| crystal | space group | case | functional | result |
|---|---|---|---|---|
| Ir₃La₈Te₄Se | R-3m | - | vdW-DF2 | N(E) within ~0.4 eV of E_F 0.753 states/eV per atom |
| β2-ThNa₂F₆ | - | neutral Va_F (12-fold site), 27-atom simulation cell, with respect to the elemental phases | r2SCAN meta-GGA | energy of formation 6.70 eV |
| Ir₅Mg₂B₂Ge | P4/mbm | Ga_B, 1/8 substitution | BEEF-vdW | N(E) within ~0.4 eV of E_F 0.199 states/eV per atom |
| Pb₂BaS₃ | P-3m1 | - | N12 | mean clamped-ion dielectric constant 8.440; direction-averaged n(0) 2.905 |
| Y3Co2Sn3 | P-1 | Bi substituting for Sn (3-fold site), 1 in 12 | r2SCAN meta-GGA | unit-cell parameter a 4.346 Å; lattice parameter b 5.068 Å; c-axis length 8.543 Å; mean dopant–neighbour distance over the 3 closest atoms 2.592 Å; ΔV_atom/V_atom 0.633 % |
| Al₅Pd₆ | Immm | - | PET-OMat-S (machine-learned potential) | bulk modulus K 133 GPa |
| Ru2Ir3Zn | P4/mmm | (110) surface, 11.5 Å film | HSE06 hybrid DFT | computed band-gap energy 0.00 eV |
| Cd2HgTe3 | Cmc21 | (100) surface, 13.8 Å film | r2SCAN meta-GGA | conduction band minimum below the vacuum level 4.05 eV |